DFT results

SbTe5 (P2/m); r²SCAN, with a core hole; average Te 3d5/2 binding energy (core-hole method) 572.51 eV; range of Te 3d5/2 core-level binding energies across sites 0.90 eV
SbTe3 (R-3m), element: Te; r²SCAN, with a core hole; average Te 3d5/2 binding energy (core-hole method) 572.79 eV; range of Te 3d5/2 core-level binding energies across sites 1.52 eV